Computed values

With r2SCAN, we obtain for SiC (P63mc) (4H polytype, in uniaxial strain normal to (0001), lateral lattice held) (remark: not checked against measurements) an ideal strength in uniaxial strain (first peak of the true stress) of 47.9 GPa, an engineering tensile strain at the peak stress of 15 % and a ratio of the ideal strength to the longitudinal modulus of 0.083. Calculations on the MoSi2(10-11) surface reaction SiCl3I* → SiCl2I* + Cl* (hexagonal crystal structure, Si-terminated slab) with RPBE//rev-vdW-DF2 (remark: the surface itself rearranges) yield an energy of the transition state relative to the gas-phase reactant of 1.51 eV. Calculations on NH3 adsorbed on Mo(321) (slab cell with a surface area of 1.11 nm²) with optB88-vdW//rev-vdW-DF2 (remark: at best metastable in rev-vdW-DF2) yield a mean adsorption energy per adsorbate (negative if bound) (9.0 per nm²) of -0.66 eV. Calculations on a Ga atom (bonded to 4 O; 2.89 Å from the defect) at interstitial H (charge -1; as a hydroxyl; nearest metals Zn at 2.3 Å, Zn at 2.4 Å, Ga at 2.5 Å, Ga at 2.6 Å and In at 2.6 Å) in amorphous mixed oxide of indium, gallium and zinc in the atomic proportions 3:1:1 with r2SCAN (remark: not checked against measurements; a learned potential made the glass; it may ionize in a larger cell; metals trap two of the electrons, and in HSE06 such forms are almost never as stable as charge +1; without the cell's charged background, about 0.2 eV higher per unit of positive charge; with the core hole its sign may differ) yield an initial-state Ga 1s binding-energy shift (relative to its element's mean in the defect-free film) of 0.09 eV and an initial-state Ga 1s binding-energy shift (relative to the same atom without the defect) of -0.06 eV.